At the PBEsol ΔSCF on r²SCAN+rVV10 geometries level, a surface Ru atom (bonded to H, 6 Al and 4 Ru, and to S of the adsorbate; 0.2 Å above the adsorbate-free surface's top heavy atom) beside reacted BuSH (split into C4H9S (on Ru) and H (on Ru)) on RuAl(110) (clean surface) (coverage 1.00 per nm²) (remark: its lab check passed, but had no case like this; other products may be lower) shows a Ru 3d5/2 BE shift from the substrate signal of 0.39 eV.